First-principles data

At the optB88-vdW level, TaTe2 (P63/mmc) shows a near-Fermi-level density of states (DOS, window half-width ≈ 0.4 eV) of 0.584 states/eV per atom. According to RPBE, silicon-site gallium in malayaite (CaSnSiO₅) (1 out of 4) has a net spin magnetic moment per cell of 1 μ_B and a highest spin magnetic moment among all atomic sites of 0.175 μ_B. At the PW91 level, titanium nitride (110) (8.9 Å thick film) (remark: doubtful: it includes the strain energy of another functional's geometry) shows a surface energy of 2.77 J/m². At the revPBE+D3(BJ) level, germanium-site aluminum (site 3 of 3) in Si₃Ge₃N₈ (Pm) (x_Al = 16.7%) (remark: doubtful: the moment doesn't fit the electron count, so bands are partly filled on this k-mesh) shows a net spin magnetic moment per cell of 0.779 μ_B and a highest spin magnetic moment among all atomic sites of 0.064 μ_B. According to GGA-PBE, a neutral iodine vacancy in a sheet of germanium diiodide (36 atoms/cell) has an E_vac − E_VBM of 4.67 eV. According to GGA-PBE, Li₂ScBiS₄ (C2/m) has an E_f of -1.25 eV atom⁻¹. According to PW91, ZnTiO3 (C2/m) has a volume of 11.6 Å^3/atom. According to rev-vdW-DF2, the neutral hafnium self-interstitial in HfTiSe₄ (P3̄m1) (24 atoms/cell) has a near-Fermi-level density of states (DOS, window half-width ≈ 0.4 eV) of 0.414 states/eV per atom.